Calculated properties

When one impact of a neutral 50 eV Ar atom on hydroxylated monoclinic HfO₂(-111) with 2.3 terminal OH and 2.3 bridging OH per nm², after 3.1 exchanges per nm² of OH for Cl (incident along the normal, aimed at a point 0.1 Å from the highest Hf atom, on a line that passes 1.87 Å from O at the top and 0.10 Å from Hf 1.0 Å below the top, slab at 0 K) is calculated with DFT-r2SCAN (remark: not checked against measurements; the pseudopotentials make the closest collision's repulsion too high; one trajectory, not a mean; too near zero to tell its sign), the residual energy change ΔE (relaxed slab and departed species at rest minus unperturbed slab and free projectile) is 0.12 eV.